First-principles data

We ran rev-vdW-DF2 on HCN surface species on an MoSi$_{2}$(112) slab (tetragonal, Si-terminated) (remark: the surface itself rearranges) and found that its shortest C–Si bond length between adsorbate and surface is 1.89 Å, its shortest C–Mo bond length between adsorbate and surface is 2.25 Å, its shortest N–Si bond length between adsorbate and surface is 1.83 Å, its shortest N–Mo bond length between adsorbate and surface is 2.20 Å, its C–H bond distance in the adsorbate is 1.10 Å and its C–N bond distance in the adsorbate is 1.43 Å.
We ran r2SCAN+rVV10 on pyrrole adsorbed on bare CoSi2(111), ending in a Si-Co-Si trilayer (molecularly adsorbed at 0.91 per nm²) and found that its shortest bond from adsorbate C to surface Si is 2.14 Å, its largest adsorption-induced change in C-C bond length is 0.056 Å, its largest change in C-N bond length on adsorption is 0.042 Å and its largest change in N-H bond length on adsorption is 0.014 Å.
When CH$_{3}$N(CH$_{3}$)CH$_{2}$C(CH$_{3}$)O on Ni/Si-terminated NiSi(111) with 10.4 preadsorbed O atoms/nm² (1.16 nm² of surface per periodic cell) is calculated with rev-vdW-DF2 (remark: the surface itself rearranges; the layer rearranges into a lower form than its reference; the layer has a lower arrangement that the search missed; the search may have missed a lower arrangement of the layer; may include a further rebuilding of the surface), the shortest C–Si bond length between adsorbate and surface is 1.95 Å, the shortest O–Si bond length between adsorbate and surface is 1.65 Å, the shortest N–Si bond length between adsorbate and surface is 2.02 Å, the r(C–C) within the adsorbate is 1.53 Å, the C–O bond distance in the adsorbate is 1.42 Å and the longest carbon-nitrogen bond length in the adsorbate is 1.52 Å.
When HCO on (131)-oriented C54 TiSi$_{2}$ with a mixed Si/Ti terminating layer (crystal axes chosen so that a < b < c) is calculated with rev-vdW-DF2, the shortest C–Si bond length between adsorbate and surface is 1.91 Å, the shortest C–Ti bond length between adsorbate and surface is 2.16 Å, the shortest H–Ti bond length between adsorbate and surface is 2.07 Å, the shortest O–Ti bond length between adsorbate and surface is 1.91 Å, the C–H bond distance in the adsorbate is 1.14 Å and the C–O bond distance in the adsorbate is 1.35 Å.
We ran rev-vdW-DF2 on CHCHCCCH adsorbed on Co/Si-terminated CoSi(100) precovered with 16.2 Si per nm² (1.17 nm² cell) (remark: the surface itself rearranges; the layer rearranges into a lower form than its reference; an adsorbed state may be short-lived; the layer is metastable) and found that its shortest C–Si bond length between adsorbate and surface is 1.86 Å, its longest carbon-hydrogen bond length in the adsorbate is 1.10 Å and its maximum C–C bond distance in the adsorbate is 1.46 Å.